Simulation summary

| crystal | system | theory | remark | stable charge across the gap of amorphous InGaZnO4 [e] |
|---|---|---|---|---|
| interstitial Na near the interface of amorphous SiO2 on amorphous InGaZnO4 | 1.7 Å into the amorphous SiO2 from interface 2, bonded to 5 O at charge +1 | HSE | one site in one model; shallow levels aren't counted | 1 |
| carbon on the oxygen site near the interface of a-HfO2 on a-InGaZnO4 | at a depth of 1.0 Å in amorphous InGaZnO4 from interface 2 | HSE | one site in one model; shallow levels aren't counted; includes a wider rearrangement of the stack | 6 |